Computed values

Crystal & Symmetry & Theory & Formation enthalpy [eV/atom] \\
\hline
LiCm(CN2)2 & P21/m & r2SCAN & -0.80 \\
MgSi23 & Pm-3n & r2SCAN & 0.12 \\
Zr2Cr4Si3C3 & C2/c & r2SCAN & -0.43 \\
Mn3GaC2 & P63/mmc & r2SCAN & -0.09 \\